Computed values

(40-1)-oriented La2Co surface [C2/m], no spin by DFT (r2SCAN) => surface energy per unit area 0.64 J m-2
Y27CN26 [Fm-3m] by r²SCANh => D_calc 5.82 g/cm³, formation energy ΔE_cp relative to the most competing phases 29 meV atom⁻¹
Hf2Ti2N3 [C2/m], (101) surface by DFT (r2SCAN) => surface energy per unit area 1.96 J m-2
Cu2MgSiTe4 [I-42m] by hybrid DFT (HSE06) => calculated band gap E_g 1.57 eV
Mo4N3 [Imm2] by DFT (r2SCAN) => incompressibility 356 GPa
ErO(NO3) [Aem2] by r²SCAN+rVV10 => incompressibility 50 GPa
(201)-oriented epsilon-CoSi surface, no spin by DFT (PBEsol) => work function 4.93 eV; vs measured: CoSi (P213): work function 4.87 eV (polycrystal)
CuNi2O4 [P-1] by DFT (r2SCAN) => magnetization M 0.14 μB/atom
Bi2Ge2S5 [P-3m1] by hybrid DFT (HSE06) => calculated band gap E_g 0.93 eV
Zr5C3N2 [R-3m], interstitial Ga by DFT (r2SCAN) => single-atom gallium binding energy in the host -6.94 eV, ΔV on adding one Ga atom 17.1 Å³, change in total magnetization of the cell upon insertion of one Ga atom 0.00 Bohr magnetons
Mg15ZnS16 [Im-3m] by r²SCANh => volume per atom 17.4 Å^3/atom
Zn16Hf7NbO32 [C2/m] by DFT (r2SCAN) (remark: the magnetic order is undecided) => magnetization M 0.02 μB/atom